Computed values

cubic YbLuRh4 [F-43m] was studied in r²SCAN, where its field gradient Vzz (Lu) equals 0.05 ×10²¹ V/m², its field gradient's asymmetry (Lu) equals 0.00, its quadrupole coupling size (Lu) equals 4.34 MHz, its highest NQR line (Lu) equals 0.930 MHz, its field gradient Vzz (Rh) equals -4.01 ×10²¹ V/m² and its field gradient's asymmetry (Rh) equals 0.01.
orthorhombic BaIrAl3 [Imma] was studied in r²SCAN, where its mean interband ε2 from 800 to 2500 nm equals 18.